ordered HfPt2Se4Te1.5S0.5 in P1
functional: r2SCAN+D3(BJ)
remark: doubtful: it includes the strain energy of another functional's geometry
HfPt2Se4Te2–HfPt2Se4S2 mixing energy (Cm endmembers as reference): 27.76 meV/atom